Compound & Space group & System & Method & Remark & Result \\
\hline
ordered CdSe0.75Te0.25 & Amm2, orthorhombic & neutral Se interstitial (Se_i), 32-atom simulation cell, with respect to the elemental phases & PET-OMat-S (machine-learned potential) & - & energy of formation 1.15 eV \\
ordered Mg0.5Cd0.5I2 & R-3m, rhombohedral & In substitutional on Cd (InCd), site fraction 1/4 & N12 & doubtful: the moment doesn't fit the electron count, so bands are partly filled on this k-mesh & total spin magnetic moment of the cell 0.555 μB; maximum spin magnetic moment on a single atom 0.147 μB \\
RhIn5 & Pmma & neutral N interstitial, 24-atom cell & r2SCAN meta-GGA & - & near-Fermi-level density of states (DOS, window half-width ≈ 0.4 eV) 0.348 states/eV per atom \\
Hf2FeCoNi5 & P-1, triclinic & - & DFT (PBEsol) & - & ΔEf -0.42 eV per atom \\
GaAl5As3Sb3 & Pmm2 & Se substituting for Sb (site 1 of 3), 1 in 6 & r2SCAN meta-GGA & - & a 4.165 Å; lattice constant b 4.159 Å; length of lattice vector c 17.68 Å; mean distance between the dopant and its 4 nearest neighbours 2.570 Å; volume change per atom -1.629 % \\
wadsleyite (Mg2SiO4) & Imma, orthorhombic & C substitutional on Si (CSi), site fraction 1/8 & r2SCAN+rVV10 & - & substitution energy E_sub 6.56 eV \\
LaScGa2 & Fm-3m & (110) surface, 12.5 Å film & DFT-LDA & - & work function 3.72 eV \\
V7Ru5 & Cmmm & (010) surface, 12.6 Å film & DFT (PBEsol) & - & surface energy per unit area 2.73 J/m^2 \\
PtZn3 & I4/mmm, tetragonal & Ir substitutional on Pt (IrPt), site fraction 1/9 & DFT (PBEsol) & - & near-Fermi-level density of states (DOS, window half-width ≈ 0.4 eV) 0.236 states/eV per atom \\
La2Cr2CSi2 & I4/mmm & - & HSE06 hybrid DFT & - & near-Fermi-level density of states (DOS, window half-width ≈ 0.4 eV) 0.415 states/eV per atom \\
Ga2Al4N5P & P3m1, trigonal & neutral Al-site vacancy (VAl) (site 3 of 4), 36-atom simulation cell, with respect to the elemental phases & PET-OMat-S (machine-learned potential) & - & energy of formation 6.99 eV \\
InSn3Te4 & P4/mmm, tetragonal & Pb substitutional on Sn (PbSn) (site 1 of 2), site fraction 1/12 & DFT (PBEsol) & - & near-Fermi-level density of states (DOS, window half-width ≈ 0.4 eV) 0.271 states/eV per atom \\
Au8Ge & I4/mmm, tetragonal & (110) face, film thickness 6.2 Å & r2SCAN meta-GGA & - & surface energy per unit area 1.01 J/m^2 \\
In5GaAlP7 & R3m, rhombohedral & neutral antisite Al on the P sublattice (AlP) (site 3 of 7), 42 atoms per supercell & SCAN0 & doubtful & total spin magnetic moment of the cell 0.500 μB; maximum spin magnetic moment on a single atom 0.052 μB \\
Ga2Ge2O7 & C2/c, monoclinic & - & TPSS & - & electron effective mass m* 0.30 m_0 \\
Cu3Si2 & R-3m & (10-11) surface, 9.3 Å film & HISS & - & near-Fermi-level density of states (DOS, window half-width ≈ 0.2 eV) 0.222 states/eV per atom \\
NbWSi3C5 & P3m1, trigonal & Ta substitutional on Nb (TaNb), site fraction 1/4 & r2SCAN meta-GGA & doubtful: it includes the strain energy of another functional's geometry & substitution energy E_sub -0.26 eV \\
Pd4Pt4In & I4/mmm, tetragonal & - & SevenNet-0 (machine-learned potential) & - & ΔEf -0.18 eV per atom \\
NbV3O8 & Pm, monoclinic & - & SevenNet-l3i5 (machine-learned potential) & - & atomic volume 12.1 A^3/atom \\
La3AuZn2 & P4/mmm, tetragonal & - & r2SCAN meta-GGA & - & atomic volume 26.5 A^3/atom \\
chalcopyrite ZnGeP2 & - & Sn substitutional on Ge (SnGe), site fraction 1/16 & HSE06 hybrid DFT & doubtful: it includes the strain energy of another functional's geometry & substitution energy E_sub 0.21 eV \\
In4NP3 & Amm2 & neutral N vacancy, 32-atom cell, from the pure elements & r2SCAN+rVV10 & - & energy of formation 0.93 eV \\
RuAl2 & I4/mmm & - & optB86b-vdW & - & calculated HOMO-LUMO gap 0.000 eV \\
Mg2PdAu8 & C2/m, monoclinic & (001) face, film thickness 18.6 Å & DFT (PBEsol) & - & near-Fermi-level density of states (DOS, window half-width ≈ 0.2 eV) 0.317 states/eV per atom \\